Simulation summary

crystal, space group, case, functional, remark, result
Cd5Pb2S6Se, No. 160, -, r²SCAN+D3(BJ), doubtful: it includes the strain energy of another functional's geometry, formation energy per atom -0.68 eV atom⁻¹
CO2, Pbcn, at 4 GPa, HSE06+D3, -, electron effective mass m* 0.74 m₀
WIr2Co, Amm2, -, DFT (r2SCAN), -, "longitudinal sound velocity vl (polycrystalline) 5.415 km s⁻¹; speed of sound (shear waves, polycrystal) 3.029 km s⁻¹; Debye temperature from elastic constants 419.4 K"
CaPdCu, Imma, -, HISS, -, calculated electronic band gap 0.00 eV